Calculated properties

Q: What does DFT-PBEsol give for anatase TiO2 with 1 Al for Ti and 1 Cl for O in 16 formula units (lowest arrangement found, stress-free, space group P1, the ideal anatase cell's axes a ≤ b) (remark: the same calculation in PBEsol on the r2SCAN+rVV10 structure missed its lab check)?
A: The optical permittivity along a is 6.63, the optical permittivity along b is 6.48 and the optical permittivity along c is 6.08.

Q: What does PBEsol (partly with r2SCAN force constants) + T-matrix and Boltzmann transport give for oxygen in an interstitial position in cubic diamond (C) (charge state 0, 1×10²⁰ defects per cm³) (remark: the same calculation in r2SCAN missed its lab check; from a small supercell, whose images affect the defect strongly)?
A: The lattice thermal conductivity at 300 K (with only the defect's force-constant change, as if it had no mass) is 985 W/(m K).

Task: estimate the HSE06-D3(BJ)//r2SCAN+rVV10 result for the reaction O-H* + MoO2Cl2 → O-MoO2Cl* + HCl (first ligand exchange) on 4H-SiC(0001), with one OH on each top Si atom (slab model with a 0.98 nm² lateral cell) (remark: r2SCAN+rVV10 missed its lab check on barriers; a higher saddle may lie on the way; on the hexagonally stacked one of this polytype's two terraces).
Answer: activation barrier (from the adsorbed state) 0.67 eV, transition-state energy (relative to the separated reactants) 0.15 eV, reverse barrier (from the adsorbed products) 0.93 eV and overall barrier (largest rise from any state to a later one, desorption included) 0.67 eV

Q: What does RPBE give for titanium at the coincidence-lattice interface of iridium (111) with the (0001) face of β-phase Si<sub>3</sub>N<sub>4</sub> (1 solute per 1.60 nm², 25:3 surface unit cell match, twist angle 30°, Si<sub>3</sub>N<sub>4</sub> strain 3.2% and 3.2%) (remark: the same calculation in r2SCAN missed its lab check; an idealized interface, with no sites tried inside the Si3N4)?
A: The Rice-Wang change in the work of separation per solute atom (negative if embrittling) (solute on the Ir fracture surface) is 0.30 eV.

Q: What does ωB97M-V//r2SCAN+rVV10 give for the reaction BuCCH → C6H9* + H* (by C-H scission; BuCCH = 1-hexyne) on amorphous HfO<sub>2</sub> with 6.7 OH/nm² (1.19 nm² of surface per supercell) (remark: r2SCAN+rVV10 missed its lab check on barriers; one patch of a glass that a learned potential made)?
A: The activation barrier (from the adsorbed state) is 1.14 eV and the transition-state energy (relative to the separated reactants) is 0.10 eV.

Task: estimate the r2SCAN+rVV10//rev-vdW-DF2 result for CNH2 adsorbed on Si-terminated NbSi2(10-12) (remark: the same calculation in rev-vdW-DF2 missed its lab check; the surface itself rearranges).
Answer: formation energy (against CH4(g), NH3(g) and H2(g)) 1.41 eV

Q: What does HISS give for Ga on Si's site next to a vacancy of Si in diamond cubic Si (Fd-3m) (net spin 0 μB at charge +1 and 1 μB at charge 0) (remark: the carrier changes its orbital on the way; such barriers missed their lab check, and real ones can be far lower)?
A: The classical capture barrier from the configuration-coordinate curves (hole capture at charge 0) is 0.10 eV.

Task: estimate the DD-PBE0 result for a-Ga-Zn-O (Ga:Zn = 1:5) containing an H_i defect (simulation cell of 150 atoms, sample ID 7) (remark: a learned potential made the glass; not checked against measurements).
Answer: transition level below conduction band (+1/-1, between each charge's most stable site, counting only the hydride at -1) -0.19 eV and transition level below conduction band (+1/-1, between each charge's most stable site) -0.04 eV

Task: estimate the DFT-r2SCAN result for O at the Σ9 (111)/(-1-15)[1-10] asymmetric tilt grain boundary in fcc Cu (interstitial, 3.01 solute atoms per nm²) (remark: a lower structure may exist).
Answer: shortest O-Cu distance 1.93 Å, Bader charge of the O solute -1.09 e and expansion normal to the boundary, relative to the clean one 0.27 Å

Task: estimate the RPBE on rescaled r2SCAN geometries result for N bound to the Al vacancy in Al<sub>2</sub>Au (#225) (N–Al coordination number 4, V_Al rearranged to V_Au + Au_Al, vacancy E<sub>f</sub> included, references: NH<sub>3</sub> (giving off H<sub>2</sub>) for N, the pure element for Al) (remark: not checked against measurements).
Answer: solution energy (without zero-point energy) 2.74 eV and solution energy (with zero-point energy from r2SCAN) 2.33 eV

Task: estimate the B2GP-PLYP-D3(BJ)//ωB97X-D3(BJ) result for the gas-phase dissociative ionization e⁻ + BMe(OH) → BMe + OH⁺ + 2 e⁻ (remark: not checked against measurements).
Answer: thermochemical threshold energy at 0 K 18.17 eV

Q: What does RPBE//r2SCAN+rVV10 give for the reaction Cl* + H* → HCl(g) (recombinative desorption) at the two atoms of one dimer (Si-Cl and Ge-H) on otherwise H-covered Si0.5Ge0.5(001)-2×1, strained to the lattice of Si (−2.0%) (2.36 nm² cell) (remark: not checked against measurements; one random arrangement of the alloy)?
A: The reaction energy (to the separated products) is 1.92 eV.